Formula & Symmetry & Case & Theory & Magnetic moment [Bohr magnetons per atom] \\
\hline
Co2Ni2Cu4Al7 & P3m1, no. 156 & -3.6% biaxial strain in the (0001) plane & GGA-PBE & 0.21 \\